Formula & System & Functional & Remark & Lower end of the Ta–Ta bond-length range [Å] & Largest bond length d(Ta–Ta) [Å] & Interatomic distance of the Ta-O bond (substrate to adsorbate) [Å] \\
\hline
bare Ta(110) surface & surface Ta atom (bonded to 10 Ta, and to O of the adsorbate; 0.1 Å above the adsorbate-free surface's top heavy atom; one of 3 alike) beside reacted CO2 (split into CO (on Ta) and O (on Ta)), coverage 0.81 per nm² & r²SCAN+rVV10 & other products may be lower & 2.80 & 3.31 & 2.05 \\